According to HISS, oxygen vacancy near the a-Al2O3/a-SiO2 interface (1.2 Å from interface 1 in a-Al2O3, coordinated by 3 Al) (remark: one site in one model; shallow levels aren't counted; a nearby site is lower; a lower state of another sort isn't counted; includes a wider rearrangement of the stack; a lower structure may be missing) has a most stable defect charge state with the Fermi energy at the amorphous Al2O3 valence-band edge of 2 e and a stable charge state at the CBM of amorphous Al2O3 of 0.00 e.